Simulation summary

formula; space group; case; functional; remark; result
AlBa2GaSn2Zn4; Amm2; -; HSE06; -; bulk modulus 48 GPa
rubidium sodium zinc phosphide RbNaZn2P2; P4mm; -; r2SCAN+D3(BJ); -; volume 22.0 Å³/atom
tungsten hafnium sulfide WHf3S8; P-6m2; -; HSE06+D3(BJ); -; "elastic constant C33 62.86 GPa; elastic constant C44 10.89 GPa; Poisson's ratio (Hill average) 0.277"
Cd4Sn2SeTe5; P3m1; -; r2SCAN; -; volume 28.5 Å³/atom
BiI2LaO2; P4mm; -; DD-r2SCANH; -; theoretical smallest direct gap 3.248 eV
hafnium titanium germanide HfTiGe; Ima2; -; HSE12s; -; bulk modulus 145 GPa
strontium gold phosphide SrAuP; P-6m2; -; r2SCAN; -; "density 7.513 g/cm³; mean distance to the nearest neighbour 2.758 Å; lattice constant a 4.306 Å; lattice constant c 4.344 Å; mean distance from the Au site to its 3 nearest neighbours 2.486 Å"
As5Ba4P7; P1; -; TASK; -; theoretical band gap 2.03 eV
strontium nickel zinc germanide SrNiZnGe2; I4mm; -; PBEsol; -; "resistivity times mean free path, ρλ (in the basal plane) 10.77 10⁻¹⁶ Ω m²; resistivity times mean free path, ρλ (along c) 18.11 10⁻¹⁶ Ω m²; Poisson's ratio (Hill average) 0.312; longitudinal speed of sound in a polycrystal 4.335 km/s; transverse speed of sound in a polycrystal 2.264 km/s; elastic Debye temperature 285.1 K"
intermetallic WIr2Ni; P4/mmm; -; PET-OMat-S (machine-learned potential); -; "shear modulus (Hill average) 126.4 GPa; Young's modulus (Hill average) 332.1 GPa; elastic constant C11 419.4 GPa; elastic constant C12 234.3 GPa; elastic constant C13 232.0 GPa; elastic constant C33 448.1 GPa"
MgPt2In; I4/mmm; +3% biaxial strain in the (001) plane; r2SCAN; without LO-TO splitting; top optical phonon 270 cm-1
bismuth oxide Bi2O3; R-3c; -; HSE06; without LO-TO splitting; top optical phonon 552 cm-1
cesium strontium antimonide CsSrSb; P4/nmm; -; optB88-vdW; doubtful; hole mass (harmonic mean over directions) 0.974 m_e
MoPt2-type Pt2V; -; -; r2SCAN; -; "density of states within about 0.2 eV of the Fermi level 0.648 states/eV per atom; mean Fermi velocity 4.923 10⁵ m/s"
potassium lanthanum selenide KLaSe2; P-3m1; -; PET-OMAD-S (machine-learned potential); -; energy of formation -1.66 eV/atom
intermetallic OsGa3; P4_2/mnm; -; r2SCAN; -; volume 17.8 Å³/atom
intermetallic TaNb2Ru6Pt3; C2/m; -; r2SCAN; -; "density 14.61 g/cm³; mean distance to the nearest neighbour 2.742 Å; lattice constant a 9.471 Å; lattice constant b 5.545 Å; lattice constant c 6.746 Å; β of the conventional cell 91.07 °"
BCHfZr2; C2/c; -; r2SCAN+SOC; -; volume 16.2 Å³/atom
sodium tin bromide NaSnBr3; Cmc2_1; -; HSE06; -; theoretical band gap 3.01 eV
barium gold arsenide Ba2AuAs; R-3m; -; HSE06; doubtful: it includes the strain energy of another functional's geometry; energy relative to the Fm-3m structure 27.41 meV/atom
C6GeSi3; Cm; -; PBEsol; without LO-TO splitting; top optical phonon 1077 cm-1
Cs2SrPb2Se4; C2/m; -; r2SCAN; -; energy of formation -1.29 eV/atom
Ga3AlN2As2; Cm; -; r2SCAN; without LO-TO splitting; top optical phonon 563 cm-1
CrRh2; Cmcm; -; PBEsol; -; "density of states within about 0.2 eV of the Fermi level 0.866 states/eV per atom; shear modulus (Hill average) 156.1 GPa; Young's modulus (Hill average) 398.2 GPa; Poisson's ratio (Hill average) 0.276; longitudinal speed of sound in a polycrystal 6.712 km/s; transverse speed of sound in a polycrystal 3.734 km/s"
intermetallic TaRu2Cu; Fm-3m; -; r2SCAN; -; "density of states within about 0.2 eV of the Fermi level 1.276 states/eV per atom; mean Fermi velocity 2.950 10⁵ m/s; Drude plasma energy (mean over directions) 5.435 eV; resistivity times mean free path, ρλ (mean over directions) 6.588 10⁻¹⁶ Ω m²"
intermetallic Nb3Pd2; I4/mmm; -; PET-OMat-S (machine-learned potential); -; "elastic constant C11 314.6 GPa; elastic constant C12 97.77 GPa; elastic constant C13 117.1 GPa; elastic constant C33 292.4 GPa; elastic constant C44 65.07 GPa"
Au8SF6; R-3; -; HSE06; -; volume 17.2 Å³/atom
intermetallic Ag2AuIn; P4/mmm; lattice parameters set to Pd2AuIn values; HSE06; -; "density of states within about 0.2 eV of the Fermi level 0.215 states/eV per atom; mean Fermi velocity 13.94 10⁵ m/s"
gallium aluminum nitride GaAl5N6; P3m1; -; PBEsol; -; "lowest optical phonon at the zone centre (negative if imaginary) 96.71 cm⁻¹; mean lattice thermal conductivity at 300 K 130.6 W/(m K); lattice thermal conductivity across the c axis at 300 K 166.4 W/(m K); mean lattice thermal conductivity at 300 K with a single isotope of each element 134.5 W/(m K)"
intermetallic Zr6PtIn; Pm-3; -; PBEsol; -; bulk modulus 123 GPa
manganese tin sulfide Mn2SnS4; Cmmm; -; HSE06; without LO-TO splitting; top optical phonon 311 cm-1
Na2AlF5; P4/mmm; -; SCAN; -; theoretical band gap 6.74 eV